Calculated properties

We ran r2SCAN + spin-orbit coupling on Ag2HgBr3Cl (Cm) and found that its valence spin splitting is 36 meV, its conduction spin splitting is 0.00 meV and its conduction spin splitting coefficient α is 0.06 eV Å.
When Er2O2S (P-3m1) is calculated with r2SCAN meta-GGA, the mean Bader basin volume (Er) is 13.2 Å³, the mean Bader basin volume (O) is 13.5 Å³ and the mean Bader basin volume (S) is 25.6 Å³.
When Pd4Pt3 (C2/m) is calculated with r2SCAN meta-GGA, the elastic constant (C11) is 320 GPa, the elastic constant (C12) is 133 GPa, the elastic constant (C13) is 193 GPa, the elastic constant (C22) is 375 GPa, the elastic constant (C23) is 116 GPa and the elastic constant (C33) is 331 GPa.
When CrAm2TaO6 (C2/m) is calculated with r2SCAN+U, the field gradient Vzz (Cr) is -0.14 ×10²¹ V/m², the field gradient's asymmetry (Cr) is 0.32, the quadrupole coupling size (Cr) is 0.516 MHz, the highest NQR line (Cr) is 0.262 MHz, the field gradient Vzz (Ta) is 2.91 ×10²¹ V/m² and the field gradient's asymmetry (Ta) is 0.76.
We ran r2SCAN+U+rVV10 on RbCdFe2Cl8 (C2/m) and found that its states at the Fermi level per eV per atom of its element (Cd 4d) is 0.010, its states at the Fermi level per eV per atom of its element (Fe 3d) is 3.29 and its states at the Fermi level per eV per atom of its element (Cl 3p) is 0.18.
We ran r2SCAN+rVV10 on BaCaCdSe3 (Cmcm) and found that its electron density of states mass is 0.42 m_e, its effective density of conduction states at 300 K is 6.8e+18 per cm³, its distance to the next conduction band is 0.21 eV, its hole mass is 0.92 m_e, its hole density of states mass is 1.3 m_e and its effective density of valence states at 300 K is 3.6e+19 per cm³.
When CuCdCl4 (C2/c) is calculated with r2SCAN+U+rVV10, the electrons per atom (filled shells, Cu 3d) is 9.3, the band centre from the valence band top (filled shells, Cu 3d) is -3.22 eV, the electrons per atom (filled shells, Cd 4d) is 10, the band centre from the valence band top (filled shells, Cd 4d) is -6.79 eV, the electrons per atom (filled shells, Cl 3p) is 5.6 and the band centre from the valence band top (filled shells, Cl 3p) is -1.87 eV.
We ran r2SCAN meta-GGA on Zr2Ni4GaAl (P-3m1) and found that its elastic constant (C11) is 266 GPa, its elastic constant (C12) is 124 GPa, its elastic constant (C13) is 109 GPa, its elastic constant (C33) is 250 GPa, its elastic constant (C44) is 59.9 GPa and its elastic constant (C14) is 4.4 GPa.
When BaMnSb2 (I4/mmm) is calculated with r2SCAN+rVV10, the elastic constant (C11) is 88.7 GPa, the elastic constant (C12) is 20.6 GPa, the elastic constant (C13) is 26.0 GPa, the elastic constant (C33) is 62.8 GPa, the elastic constant (C44) is 29.8 GPa and the elastic constant (C66) is 37.9 GPa.
When LiCrV(P2O7)2 (P1) is calculated with r2SCAN+U, the net magnetic moment is 0.19 μB/atom.
We ran r2SCAN meta-GGA on CaIr2AlSi (P4/nmm) and found that its nearest neighbours (Ir–Si) is 2.40 Å, its nearest neighbours (Ir–Al) is 2.52 Å and its nearest neighbours (Ca–Ir) is 3.11 Å.
When CsBaCuBr4 (P2_1/m) is calculated with r2SCAN+rVV10 shifted to the HSE06 gap, the refractive index at long wavelengths is 1.83, the electronic permittivity is 3.35, the refractive index at 589 nm is 1.87, the birefringence at long wavelengths is 0.044, the birefringence at 589 nm is 0.048 and the Abbe number is 32.
When V3ZnN (Cmcm) is calculated with r2SCAN meta-GGA, the elastic constant (C44) is 57.9 GPa, the elastic constant (C55) is 99.5 GPa and the elastic constant (C66) is 139 GPa.
We ran r2SCAN meta-GGA on VNi3Ir (Cm) and found that its plasma frequency is 3.20 eV, its rms Fermi velocity is 2.08 ×10⁵ m/s, its resistivity times mean free path is 11.9 ×10⁻¹⁶ Ω m², its lowest plasma frequency is 2.99 eV, its highest plasma frequency is 3.33 eV and its resistivity times mean free path along best axis is 10.7 ×10⁻¹⁶ Ω m².
When HfBi2 (Pnnm) is calculated with r2SCAN+rVV10, the elastic constant (C44) is 52.6 GPa, the elastic constant (C55) is 51.1 GPa and the elastic constant (C66) is 45.7 GPa.
When YPt4Ag (F-43m) is calculated with r2SCAN meta-GGA, the mean Bader charge (Y) is 1.89 e, the mean Bader charge (Pt) is -0.50 e and the mean Bader charge (Ag) is 0.13 e.